DFT results

With r2SCAN molecular dynamics, we obtain for the recoil ejection of O from the surface of initially bare Ru(10-10), then modified (added O: 13.1 per nm²) (kick along the outward normal to the O atom, which has 2 O-Ru bonds to the surface and is outermost, 0.92 nm² cell at 0 K) (remark: this method missed its lab check on differences between elements' cohesive energies; from the kinematics of one elastic head-on hit from behind, so not a sputtering threshold) an E_min for He ions to deliver the threshold recoil of 7.68 eV, an E_min for Ne ions to deliver the threshold recoil of 4.98 eV, an E_min for Ar ions to deliver the threshold recoil of 6.02 eV, an E_min for Kr ions to deliver the threshold recoil of 9.13 eV, an E_min for Xe ions to deliver the threshold recoil of 12.7 eV and a threshold incident electron energy Eth for knock-on ejection of 34.7 keV. Calculations on the recoil ejection of Ga from the surface of clean In0.5Ga0.5As(110) (kick 25° from the outward normal at a random open azimuth to the Ga atom, which has 3 Ga-As bonds to the surface and lies 0.84 Å below the highest atom, 1.46 nm² cell at 0 K) with r2SCAN molecular dynamics (remark: not checked against measurements; a weaker kick sends it skimming sideways, and might free it in the end; from the kinematics of one elastic head-on hit from behind, so not a sputtering threshold) yield an E_min for He ions to deliver the threshold recoil of 33.7 eV, an E_min for Ne ions to deliver the threshold recoil of 9.95 eV, an E_min for Ar ions to deliver the threshold recoil of 7.48 eV, an E_min for Kr ions to deliver the threshold recoil of 6.98 eV, an E_min for Xe ions to deliver the threshold recoil of 7.64 eV and a threshold incident electron energy Eth for knock-on ejection of 186 keV. With r2SCAN molecular dynamics, we obtain for the recoil ejection of Ga from the surface of GaN(0001) with three Cl for every four top Ga atoms (kick along the outward normal to the Ga atom, which has 3 Ga-N and 2 Ga-Cl bonds to the surface and lies 2.12 Å below the highest atom, 1.05 nm² cell at 0 K) (remark: not checked against measurements; may be off, as the trajectory didn't conserve energy well; it passes close to another atom; from the kinematics of one elastic head-on hit from behind, so not a sputtering threshold) an E_min for He ions to deliver the threshold recoil of 33.8 eV, an E_min for Ne ions to deliver the threshold recoil of 9.98 eV, an E_min for Ar ions to deliver the threshold recoil of 7.50 eV, an E_min for Kr ions to deliver the threshold recoil of 7.01 eV, an E_min for Xe ions to deliver the threshold recoil of 7.67 eV and a threshold incident electron energy Eth for knock-on ejection of 187 keV. With r2SCAN molecular dynamics, we obtain for the recoil ejection of H from the surface of Si(110), with one H on each top Si atom, then modified (added H: 6.4 per nm²) (kick along the outward normal to the H atom, which has 1 H-Si bond to the surface and is outermost, 1.25 nm² cell at 0 K) (remark: this method missed its lab check on differences between elements' cohesive energies; from the kinematics of one elastic head-on hit from behind, so not a sputtering threshold) an E_min for He ions to deliver the threshold recoil of 6.15 eV, an E_min for Ne ions to deliver the threshold recoil of 21.8 eV, an E_min for Ar ions to deliver the threshold recoil of 41.2 eV, an E_min for Kr ions to deliver the threshold recoil of 84.1 eV, an E_min for Xe ions to deliver the threshold recoil of 131 eV and a threshold incident electron energy Eth for knock-on ejection of 1.81 keV.